Computed values

- C3GaZr4 (#194), (10-10) surface plane: r²SCAN WF 3.43 eV
- Mn6CoOs (Cmmm), (311) surface: r²SCAN WF 4.05 eV